First-principles data

| Compound | Case | Theory | Remark | Bader charge of Hf with the core hole (hole charge included) [e] |
|---|---|---|---|---|
| aminated monoclinic HfO2(001), with 3.8 bridging NH2 and 3.8 bridging OH per nm² | surface Hf atom (bonded to 5 O and N, and to O of the adsorbate; 1.2 Å below the adsorbate-free surface's top heavy atom) beside reacted CoCp(CO)2 (turned into C7H7CoNO2 (with NH2 from the slab, on Hf)), coverage 0.95 per nm² | r2SCAN on r2SCAN+rVV10 geometries | the surface is metastable, as it has a lower form; other products may be lower; less sure, as electrons probably drifted into a level that the hole pulls down | 2.75 |